Calculated properties

DFT (r2SCAN) predicts that an As dangling bond (backed by two Ga and one Al) with added SH near the interface of Al2O3 on As-terminated GaAs(001) (1.0 Å from interface 2 on the GaAs side, bottom As-terminated GaAs(001) surface in contact with Al2O3) (remark: one site in one model; shallow levels aren't counted; a lower structure may be missing; the passivant also bonds to other atoms) has a stable charge state q for EF anywhere in the GaAs band gap of 0.00 e.